Calculated properties

Formula; Space group; Case; Functional; E_m(V_S) for 3D percolation (MLIP) [eV]
SrY5ZnS5; P4/nmm; ion: S, by: vacancy, directions: 3; a learned potential (on structures that it relaxed and DFT didn't); 3.16